Simulation summary

[SevenNet-l3i5 (machine-learned potential)] tetragonal Mn1 Mo1 Ta1 V1 (P4_2/mmc): lowest zone-centre optic mode frequency (negative when imaginary) = 99.07 cm^-1
[PET-MAD-S 1.6 (machine-learned potential)] rhombohedral Ca1 Ge1 In1 Pd1 (R3m): lowest zone-centre optic mode frequency (negative when imaginary) = 74.65 cm^-1